| Crystal | Symmetry | Case | Method | Surface energy [J/m2] |
|---|---|---|---|---|
| BaTe3 | P-421m | (100) surface, 15.8 Å film | PET-MAD-S 1.6 (machine-learned potential) | 0.3 |
| GaBAl2As2Sb2 | Cm, No. 8 | (010) facet, 4.0 Å slab | DFT-PBEsol | 0.5 |
| Mg3Sn | Pm-3m | (111) surface, 10.3 Å film | DFT-PBEsol | 0.6 |
| δ-Ni2Al3 | P-3m1 | (10-10) surface, 3.5 Å film | DFT-PBE | 2.1 |